Calculations on the reaction H* + H* → H2(g) (recombinative desorption) at neighbouring atoms of two dimers in one row (Si-H and Si-H) on hydrogen-passivated silicon (001) 2×1 surface with one P neighbour in the top layer, at the nearest equivalent site not bonded to the reaction site (P site unoccupied by H, 2.36 nm² periodic cell) with rev-vdW-DF2//r2SCAN+rVV10 (remark: not checked against measurements) yield a reaction energy ΔE$_r$ to the isolated products of 2.24 eV, a surface reaction energy excluding product desorption of 2.16 eV and a desorption energy of the volatile product of 0.08 eV.
Calculations on the reaction Ir(chd)* → Ir(cyclo[CH2CHCHCHCHCH])* + H* on Ir(211) (chd: 1,3-cyclohexadiene) with rev-vdW-DF2 (remark: this method puts whole depositions too far uphill) yield a reaction energy for separately adsorbed reactants and products of -0.58 eV.
With r2SCAN+rVV10, we obtain for the etch step HCl(g) → Cl (on 2 Ru) + H (on 2 Ru) (HCl breaking its H-Cl bond) on adsorbate-free RuAl(110) (periodic surface cell, 1.00 nm² in area) (remark: not checked against measurements; a state may be no true minimum; r2SCAN+rVV10's magnetism here may be an artefact) a reaction energy relative to the separated reactants of -2.31 eV.
Calculations on the reaction Si-CH3 + HCl → Si-Cl + CH4 of one molecule with one Si-CH3 bond in Si$_{36}$N$_{22}$C$_{28}$H$_{54}$ model of a-SiCN:H at 39 at% H (at one 1.87 Å bond picked for a low transition state and for a low product, with the attacked Si bonded to 2 N and 2 C, and the leaving C to 3 H and 1 Si at angles of 110°, 111° and 113° to the bond) with r2SCAN+rVV10 (remark: this method missed its lab check on reaction energies; the glass is a bond-switching model) yield a reaction energy (relative to the gas-phase molecule and pristine glass, by-product in the gas phase, negative if exothermic) of -1.34 eV.